Q: What does DFT (r2SCAN) give for InMn2Ti3 (P4/mmm)?
A: The density is 6.78 g/cm^3, the E_coh is 3.98 eV per atom and the N(E_F) is 0.39 per eV per atom.